First-principles data

Formula & Space group & Theory & Result \\
\hline
V$_6$RhAl & Pm-3, #200 & r²SCAN & V 3d orbital occupancy per atom 4.0; occupied V 3d band centre relative to E$_F$ -1.68 eV; Rh 4d orbital occupancy per atom 8.2; occupied Rh 4d band centre relative to E$_F$ -3.76 eV; Al 3p orbital occupancy per atom 2.6; occupied Al 3p band centre relative to E$_F$ -3.00 eV \\
Ti$_4$Fe$_2$In$_5$ & P2/m, #10 & r²SCAN & In 5p orbital occupancy per atom 2.3; occupied In 5p band centre relative to E$_F$ -3.19 eV \\
Ag$_6$GeO$_4$(SO$_4$) & I4$_1$/amd, #141 & r²SCAN & S 3p orbital occupancy per atom 1.2; occupied S 3p band centre relative to E$_F$ -7.78 eV; O 2p orbital occupancy per atom 5.0; occupied O 2p band centre relative to E$_F$ -4.38 eV \\
Ti$_4$GeN$_3$ & P6$_3$/mmc, #194 & r²SCAN & Ti 3d orbital occupancy per atom 2.6; occupied Ti 3d band centre relative to E$_F$ -3.53 eV; Ge 4s orbital occupancy per atom 1.5; occupied Ge 4s band centre relative to E$_F$ -9.23 eV; Ge 4p orbital occupancy per atom 2.9; occupied Ge 4p band centre relative to E$_F$ -3.86 eV \\
LaAgGa$_2$ & Pnma, #62 & r²SCAN & Ga 4s orbital occupancy per atom 1.1; occupied Ga 4s band centre relative to E$_F$ -6.65 eV; Ga 4p orbital occupancy per atom 2.1; occupied Ga 4p band centre relative to E$_F$ -2.88 eV \\
Eu$_2$Pb & Pnma, #62 & r²SCAN & Pb 6p orbital occupancy per atom 3.0; occupied Pb 6p band centre relative to E$_F$ -1.61 eV \\
Ta$_3$AsP$_6$O$_{24}$ & R3, #146 & r²SCAN & P 3p orbital occupancy per atom 1.0; phosphorus 3p band centre (filled states only, valence band top at zero) -6.34 eV; O 2p orbital occupancy per atom 5.0; oxygen 2p band centre (filled states only, valence band top at zero) -4.10 eV \\
NdMn$_{12}$ & I-4m2, #119 & r²SCAN & Nd 5d orbital occupancy per atom 2.6; occupied Nd 5d band centre relative to E$_F$ -2.17 eV; Mn 3d orbital occupancy per atom 5.6; occupied Mn 3d band centre relative to E$_F$ -3.37 eV \\
ScTe2 & Cmcm & r²SCAN+rVV10 & Sc 3d orbital occupancy per atom 1.7; occupied Sc 3d band centre relative to E$_F$ -2.58 eV; Te 5s orbital occupancy per atom 1.8; occupied Te 5s band centre relative to E$_F$ -11.22 eV; Te 5p orbital occupancy per atom 4.5; occupied Te 5p band centre relative to E$_F$ -2.79 eV \\
silver uranium chloride Ag3UCl8 & C222, #21 & r²SCAN+U & Ag 4d orbital occupancy per atom 9.9; silver 4d band centre (filled states only, valence band top at zero) -1.96 eV; U 6d orbital occupancy per atom 2.4; U 5f orbital occupancy per atom 2.6; uranium 5f band centre (filled states only, valence band top at zero) -1.72 eV; Cl 3p orbital occupancy per atom 5.3 \\
C$_5$H$_8$O$_3$S & P-1, #2 & r²SCAN+rVV10 & S 3p orbital occupancy per atom 1.6; sulfur 3p band centre (filled states only, valence band top at zero) -6.61 eV \\
Ta$_2$BS & P6$_3$/mmc, #194 & r²SCAN & Ta 5d orbital occupancy per atom 3.9; occupied Ta 5d band centre relative to E$_F$ -4.04 eV; B 2p orbital occupancy per atom 2.6; occupied B 2p band centre relative to E$_F$ -3.95 eV; S 3p orbital occupancy per atom 4.5; occupied S 3p band centre relative to E$_F$ -6.13 eV \\
Hf$_6$NiBi$_2$ & P-62m, #189 & r²SCAN & Hf 5d orbital occupancy per atom 3.1; occupied Hf 5d band centre relative to E$_F$ -1.92 eV; Ni 3d orbital occupancy per atom 8.7; occupied Ni 3d band centre relative to E$_F$ -2.70 eV; Bi 6s orbital occupancy per atom 1.5; occupied Bi 6s band centre relative to E$_F$ -12.12 eV \\
ZnHf$_6$N$_3$ & P2$_1$/m, #11 & r²SCAN & Zn 3d orbital occupancy per atom 9.9; occupied Zn 3d band centre relative to E$_F$ -7.42 eV; Hf 5d orbital occupancy per atom 2.8; occupied Hf 5d band centre relative to E$_F$ -2.64 eV; N 2p orbital occupancy per atom 4.1; occupied N 2p band centre relative to E$_F$ -5.43 eV \\
LiPa$_5$Se$_8$ & I-4, #82 & r²SCAN & Pa 6d orbital occupancy per atom 2.5; Pa 5f orbital occupancy per atom 2.0; occupied Pa 5f band centre relative to E$_F$ -1.00 eV; Se 4p orbital occupancy per atom 4.3; occupied Se 4p band centre relative to E$_F$ -4.39 eV \\
Ti$_2$TaZn$_6$ & P6/mmm, #191 & r²SCAN & Ti 3d orbital occupancy per atom 3.2; occupied Ti 3d band centre relative to E$_F$ -1.44 eV; Ta 5d orbital occupancy per atom 4.7; occupied Ta 5d band centre relative to E$_F$ -2.11 eV; Zn 3d orbital occupancy per atom 9.9; occupied Zn 3d band centre relative to E$_F$ -7.43 eV \\